Calculated properties

WTiSi2 (Pmc21), +1.5% uniaxial strain along [010]; PET-OMat-S (machine-learned potential); energy relative to the unstrained structure: 3.244 meV/atom; uniaxial stress (tension positive): 4.809 GPa
IrGe (iridium germanide) (Pnma, No. 62), +1% biaxial (001) strain at constant perpendicular cell length; PET-OMat-S (machine-learned potential); energy relative to the unstrained structure: 4.012 meV/atom; mean biaxial stress (tension positive): 3.905 GPa
Sn3SiO8 (R-3), +1% biaxial strain in the (0001) plane, other dimensions held; GGA-PBEsol; energy relative to the unstrained structure: 3.269 meV/atom; mean biaxial stress (tension positive): 5.591 GPa
ScGaO₃ (scandium gallium oxide) (R3c, No. 161), -3% strain applied along the [0001] axis; GGA-PBEsol; energy relative to the unstrained structure: 6.092 meV/atom; uniaxial stress (tension positive): -5.796 GPa
HfTiVN3 (I4mm), +1% biaxial strain in the (001) plane, other dimensions held; MACE-MPA-0 (machine-learned potential); energy relative to the unstrained structure: 3.974 meV/atom; mean biaxial stress (tension positive): 6.020 GPa
MgCd₃Te₄ (magnesium cadmium telluride) (P3m1, No. 156), +2% strain applied along the [112̄0] axis; DFT-LDA; energy relative to the unstrained structure: 1.532 meV/atom; uniaxial stress (tension positive): 0.769 GPa
K2PO3F (Pnma), +2.4% uniaxial strain along [100]; PET-OMat-S (machine-learned potential); energy relative to the unstrained structure: 0.808 meV/atom; uniaxial stress (tension positive): 0.597 GPa
zinc-blende ZnTe, +3% strain applied along the [110] axis; MACE-MPA-0 (machine-learned potential); energy relative to the unstrained structure: 4.409 meV/atom; uniaxial stress (tension positive): 1.550 GPa
WMo (Cmmm), +1% biaxial strain in the (100) plane; vdW-DF-cx (remark: doubtful: it includes the strain energy of another functional's geometry); energy relative to the unstrained structure: 4.890 meV/atom
perovskite MgGeO₃ (Pnma, No. 62), +1% equibiaxial strain in (001); DFT-LDA; energy relative to the unstrained structure: 2.508 meV/atom; mean biaxial stress (tension positive): 4.389 GPa
In₄Se₃S (Pm3̄m, No. 221), uniaxially strained by +3% along [111], zero transverse strain; PET-OMat-S (machine-learned potential); energy relative to the unstrained structure: 4.601 meV/atom; uniaxial stress (tension positive): 1.898 GPa
Ti₄B₃C (Pm, No. 6), +1.6% equibiaxial strain in (001); PET-OMAD-S (machine-learned potential); energy relative to the unstrained structure: 7.592 meV/atom; mean biaxial stress (tension positive): 7.352 GPa